First-principles data

gas-phase dissociative electron attachment e⁻ + Ti(SiMe3)(OMe)3 → Ti(SiMe3)(OMe)2⁻ + OCH3 by PBE0-D3(BJ)//ωB97X-D3(BJ) (remark: not checked against measurements) → thermochemical reaction threshold ΔE(0 K) 3.60 eV
amorphous indium-zinc oxide (1:5 In:Zn), O atom (bonded to 1 In and 2 Zn; to 1 In and 3 Zn without the defect; 2.26 Å from the defect) at an O vacancy holding one H (charge +1; as H on metal; the missing O was bonded to 1 In and 3 Zn; nearest metals Zn at 2.1 Å, Zn at 2.2 Å, Zn at 2.4 Å, In at 2.4 Å and Zn at 3.1 Å) by HSE06 on r²SCAN geometries (remark: such values missed their lab check; a learned potential made the glass) → ¹⁷O quadrupolar coupling constant C_Q -3.99 MHz